Calculated properties

r²SCAN+rVV10 run on TiO2:Be (rutile, 1 Be_Ti + 1 V_O in 8 f.u.), lowest-energy configuration found, relaxed to zero stress, space group P1, parent rutile axes with a ≤ b (remark: this method missed its lab check; the cell is polar, so this may be a frozen ferroelectric's response; undoped rutile TiO2 comes out much too soft) finished: soft-mode frequency ωs in the a direction = 106 1/cm, ω_soft (E ∥ b) = 106 1/cm, soft-mode frequency (E ∥ c) = 154 1/cm, ratio of the soft-mode dielectric strength to the ionic permittivity along a = 0.15, fractional soft-mode contribution to ε_ion along b = 0.11, fraction of the c-axis ionic permittivity due to the soft mode = 0.37
scalar-relativistic r²SCAN run on an isolated pair of neutral F and Ir atoms, lowest electronic state found, classical scattering by the repulsive part of the potential, by centre-of-mass energy (remark: not checked against measurements) finished: MTCS at 100 eV = 3.01 Å², MTCS at 300 eV = 1.87 Å², MTCS at 1000 eV = 1.00 Å², MTCS at 3000 eV = 0.496 Å²
rev-vdW-DF2 run on Al(N(CH3)2)* dissociating to Al* + N(CH3)2* on CoAl(110) terminated by both Al and Co (remark: this method missed its lab check) finished: transition-state energy relative to the adsorbed reactant = 1.17 eV
r²SCAN + transition-state theory with r²SCAN vibrations run on Ru2Si (space group Pnma), off-stoichiometric, +0.2 at.% Si (remark: this method missed its lab check on diffusion in compounds; a lower path may exist) finished: Ea of Ru net-transport diffusivity (not tracer) at 300 °C, ∥ c = 2.31 eV, lg D of Ru parallel to c at 100 °C, mass-transport diffusivity rather than tracer diffusivity, D in cm² s⁻¹ = -35.7, lg D of Ru parallel to c at 300 °C, mass-transport diffusivity rather than tracer diffusivity, D in cm² s⁻¹ = -24.8, lg D of Ru parallel to c at 400 °C, mass-transport diffusivity rather than tracer diffusivity, D in cm² s⁻¹ = -21.8, frequency factor D0 for net transport of ruthenium along c, as distinct from tracer diffusion = 3e-05 cm²/s, c-axis diffusion activation volume of Ru for net transport, not tracer diffusion = 0.88 atomic volumes
RPA on r²SCAN's orbitals run on an extra Cu atom in amorphous Ta2O5, charge +1, mean over cells (remark: not checked against measurements; a learned potential made the glass; from 1 of 3 cells) finished: change in the 10 Å migration barrier from the lowest site, relative to r2SCAN = -0.08 eV
HSE06 run on hexagonal gallium nitride, Rh_Ga, energetically preferred configuration in each charge state (remark: not checked against measurements) finished: V_rel (q = -1, EF = VBM) = 6.2 Å³, trace of the relaxation volume tensor for q = -1, EF at the CBM = 0.1 Å³, change in formation energy per unit tensile biaxial strain in the (001) plane for charge state -1 with the Fermi level at the valence band maximum = -90 meV/%, formation energy strain slope, uniaxial tension ∥ [100], q = -1, EF − E_VBM = 0 = -31 meV/%
r2SCAN run on H_i near the SiO2/4H-SiC interface, polar (0001) and (000-1) faces, 1.0 Å into the 4H-SiC from interface 1, the Si face, (0001), of 4H-SiC against SiO2, bonded to 1 C + 1 Si at charge +1, bonded to 3 Si at charge -1 (remark: one site in one model; its depth differs with its charge; the same calculation in HSE06 missed its lab check) finished: disproportionation energy U_eff for 2 D^q → D^(q+1) + D^(q−1), q = 0 = -1.10 eV
rev-vdW-DF2 run on fragmentation of cyclo[C(CH2CH3)(SiH3)CHCHCHCH] into EtCp and SiH3 (all species adsorbed) on the (100) plane of delta-phase Ni2Si (Ni termination, axes ordered b < a < c) (remark: not checked against measurements) finished: ΔE of reaction with adsorbates at infinite separation = -0.63 eV
ωB97M-V/C-PCM//B3LYP-D4 run on the aqueous cleavage of the Si-O bond of Si(OH)3-OSiF3 (a cluster model of SiO2) by H3PO4, 3 further explicit waters, etchant at 1 mol/L, associative path (remark: this method missed its lab check) finished: activation free energy at 25 °C (largest rise from the reactants or any earlier minimum) = 67.3 kJ/mol, common logarithm of the transition-state theory (TST) rate per bond per second in 1 molar etchant at 25 °C = 1.0
RPBE on r²SCAN geometries run on lead (space group Fm-3m), 1/2[1-10](110) slip (remark: not checked against measurements) finished: unstable stacking-fault energy, relaxed only along the normal = 152 mJ/m²
r2SCAN run on beta-silicon nitride, (O_i + H_i) complex, μ_tot(q = -2) = 1 μB, μ_tot(q = -3) = 0 μB, q = -3 in a metastable atomic configuration (remark: one charge is never the lowest (negative U); the pair isn't bound at some charges; one charge would lose its carrier to a band; such values missed their lab check) finished: ΔE_rel at q = -2, initial geometry q = -3 = 1.96 eV, S (q = -2, from the q = -3 geometry) = 42, ħω_eff, charge state q = -2, along the -2/-3 configuration coordinate = 44 meV, ħω_eff, charge state q = -3, along the -2/-3 configuration coordinate = 50 meV, emission FWHM at 0 K for hole capture in charge state -3 = 0.78 eV
rev-vdW-DF2 run on Ni12P5 (space group I4/m) (remark: has imaginary modes) finished: minimum Ni-Ni distance = 2.515 Å, shortest nickel-phosphorus distance = 2.212 Å
r²SCAN+rVV10 run on bare W(110) surface, reaction HfCp(NMe2)3 → C11H22HfN3* + H* (by C-H scission; HfCp(NMe2)3 = (cyclopentadienyl)tris(dimethylamido)hafnium) at a full inhibitor layer of benzenethiol (bound by PhSH → C6H5* + S* + ½ H2; 2.0 per nm²), lateral cell area: 1.48 nm² (remark: not checked against measurements) finished: ETS − E(separated reactants) = -0.38 eV, ETS − EIS, with the adsorbed state as initial state (IS) = 0.67 eV, change in transition-state energy on inhibition, inhibited minus uninhibited, most favourable site on each surface = 2.83 eV
ωB97M-V//ωB97X-D3(BJ) run on NH2CHCH2NH2⁻ formation by electron attachment to gas-phase H2NCH2CH2NH2 with loss of a neutral hydrogen atom, parent molecule: ethylenediamine (remark: not checked against measurements) finished: reaction threshold energy from thermochemistry at 0 K = 3.99 eV
scalar-relativistic Hartree-Fock run on isolated B⁰–Ba⁰ atom pair, lowest-lying state found, central collision (b = 0), energy in the centre-of-mass frame (remark: not checked against measurements) finished: closest-approach distance at 1000 eV = 0.4175 Å, closest-approach distance at 3000 eV = 0.2611 Å
r2SCAN run on ZrO2 (space group P42/nmc), Si on Zr's site finished: unpaired electron number in the q = +3 state = 1, unpaired electron number in the q = +2 state = 0.0, unpaired electron number in the q = 0 state = 0.0